Simulation summary

- h-BN, substitutional oxygen on the nitrogen site complexed with a vacancy on the boron sublattice, q=-2, site symmetry C2, expt. lattice: DFT-r2SCAN mean distance from O to 2 B neighbours (for the defect's O) 1.375 Å, net spin moment 0 μB